compound & symmetry & theory & result \\
\hline
Cs$_{2}$Ag$_{2}$SrI$_{6}$ & C2/m, #12 & r2SCAN+rVV10 & computed lowest direct bandgap 2.93 eV; computed fundamental gap including spin–orbit effects 2.72 eV \\
PbTh(AsO$_{4}$)$_{2}$ & C2/m, #12 & HSE06 hybrid DFT & computed lowest direct bandgap 5.61 eV; computed fundamental gap including spin–orbit effects 5.10 eV; computed SOC-corrected minimum direct gap 5.16 eV \\
NaLiCrCl$_{6}$ & P312, #149 & HSE06 hybrid DFT & computed lowest direct bandgap 0.75 eV \\
NaAg$_{2}$LaCl$_{6}$ & R$\bar{3}$, #148 & HSE06 hybrid DFT & computed lowest direct bandgap 4.82 eV; computed fundamental gap including spin–orbit effects 4.72 eV \\
Ba$_{3}$GaAs$_{3}$ & Pnma, #62 & HSE06 hybrid DFT & computed lowest direct bandgap 1.33 eV; computed fundamental gap including spin–orbit effects 1.29 eV \\
Mg$_{2}$VO$_{3}$ & Immm, #71 & HSE06 hybrid DFT & computed lowest direct bandgap 3.34 eV \\
C8H16Cl2CuHg2N8 & P-1 & HSE06 hybrid DFT & computed lowest direct bandgap 4.41 eV; computed fundamental gap including spin–orbit effects 3.90 eV \\
CaB$_{2}$C$_{2}$ & I4/mcm, #140 & HSE06 hybrid DFT & computed lowest direct bandgap 1.67 eV; computed fundamental gap including spin–orbit effects 1.00 eV \\
K3ICl2 & P-3m1 & HSE06 hybrid DFT & computed lowest direct bandgap 4.78 eV; computed fundamental gap including spin–orbit effects 4.44 eV; computed SOC-corrected minimum direct gap 4.44 eV \\
YAg2BiSe4 & P2/m & HSE06 hybrid DFT & computed lowest direct bandgap 1.53 eV; computed fundamental gap including spin–orbit effects 0.66 eV; computed SOC-corrected minimum direct gap 1.27 eV \\
C$_{6}$H$_{8}$F$_{12}$N$_{4}$Ta$_{2}$ & P2$_{1}$/c, #14 & r2SCAN+rVV10 & computed lowest direct bandgap 4.08 eV; computed fundamental gap including spin–orbit effects 3.95 eV \\
MgCoCm$_{2}$O$_{6}$ & P2$_{1}$/c, #14 & HSE06 hybrid DFT & computed lowest direct bandgap 2.62 eV; computed fundamental gap including spin–orbit effects 2.10 eV \\
Cs$_{2}$MnGaS$_{4}$ & Fddd, #70 & HSE06 hybrid DFT & computed lowest direct bandgap 1.11 eV \\
NaBH4 & P42/nmc & HSE06 hybrid DFT & computed lowest direct bandgap 7.67 eV; computed fundamental gap including spin–orbit effects 7.62 eV \\
SrBeNpN$_{3}$ & P2$_{1}$/m, #11 & HSE06 hybrid DFT & computed lowest direct bandgap 2.66 eV \\
Co$_{2}$Ge$_{3}$O$_{8}$ & C2/m, #12 & HSE06 hybrid DFT & computed lowest direct bandgap 3.76 eV \\
TaSeCl & P2$_{1}$/m, #11 & HSE06 hybrid DFT & computed lowest direct bandgap 0.39 eV; computed fundamental gap including spin–orbit effects 0.19 eV; computed SOC-corrected minimum direct gap 0.32 eV \\
Tl$_{2}$TcBr$_{4}$Cl$_{2}$ & C2/m, #12 & HSE06 hybrid DFT & computed lowest direct bandgap 2.52 eV \\
FeAlTeO$_{6}$ & P$\bar{3}$1c, #163 & HSE06 hybrid DFT & computed lowest direct bandgap 3.47 eV; computed fundamental gap including spin–orbit effects 3.46 eV \\
Na$_{2}$Zn$_{3}$GeP$_{4}$ & Cm, #8 & HSE06 hybrid DFT & computed lowest direct bandgap 0.20 eV; computed fundamental gap including spin–orbit effects 0.20 eV; computed SOC-corrected minimum direct gap 0.20 eV \\
C$_{30}$H$_{26}$Co$_{3}$O$_{16}$ & P$\bar{1}$, #2 & HSE06 hybrid DFT & computed lowest direct bandgap 2.95 eV \\
Tl$_{2}$YPuO$_{6}$ & Fm$\bar{3}$m, #225 & HSE06 hybrid DFT & computed lowest direct bandgap 1.72 eV \\
TlTaTeO$_{6}$ & P312, #149 & HSE06 hybrid DFT & computed lowest direct bandgap 2.49 eV; computed fundamental gap including spin–orbit effects 2.49 eV; computed SOC-corrected minimum direct gap 2.49 eV \\
RbNiUS$_{3}$ & Cmcm, #63 & HSE06 hybrid DFT & computed lowest direct bandgap 1.82 eV \\